N38Ti33 (No. 123); r²SCAN; shear modulus 67 GPa; Young's modulus 176 GPa
LiCaLaWO6 (P-1); r²SCAN; volume 12.2 Å³ per atom
LiMg2Ni3 (No. 194), face: (0 0 1); r2SCAN, with faces that a learned potential relaxed and DFT didn't; formation energy of a 5 nm particle, from slabs that a learned potential relaxed and DFT didn't 0.053 eV per atom
Ba3O4Pt (No. 139); r²SCAN; calculated least direct gap 2.14 eV
Y2Zr3N6 (C2/m), neutral N vacancy; r²SCAN; change of the net moment by a vacancy 0.00 μB
Al7Mn3SnTe16Tl (No. 1); HSE; volume 33.5 Å³ per atom
Co7F16Yb (No. 5); r2SCAN+U; density 5.49 g/cm³; energy above competing phases 76 meV/atom; states at Fermi level 0.46 per eV per atom
O16ReVW2Zr2 (No. 1); r2SCAN+rVV10; density 6.20 g/cm³; energy above competing phases 21 meV/atom; cohesive energy 6.57 eV/atom
CaBi2O6 (Pnma); r²SCAN; bulk modulus 113 GPa
Ag15AuB8Ga8O32 (101) (No. 82); r²SCAN; surface energy 0.53 J/m²
Sb2Se3 (P21/c); HSE06+D3; calculated least direct gap 1.24 eV; calculated band gap with spin-orbit coupling 1.06 eV; density 6.16 g/cm³; energy above competing phases 31 meV/atom [expt.: Sb2Se3 (antimonselite, Pnma): density = 5.88 g/cm³; Sb2Se3 (orthorhombic, Pnma): smallest direct gap = 1.17 eV (298 K); Sb2Se3 (phase not stated): band gap = 1.2 eV (direct, approximate)]
Br2CdF2Rb2 (No. 139); r2SCAN+rVV10; bulk modulus 30 GPa